{"formula": "BF3 on an amorphous SiO2 surface with an Si-CH3 density of 4.1 nm⁻²", "case": "intact molecule, surface coverage 0.69 nm^-2", "xc": "r²SCAN+rVV10", "remark": "one small patch, and a learned potential made the glass; at best metastable, as a reacted form is lower in r2SCAN+rVV10", "nearest nonbonded approach of adsorbate B to surface O [angstrom]": 2.28, "largest adsorption-induced change in B-F bond length [angstrom]": 0.011}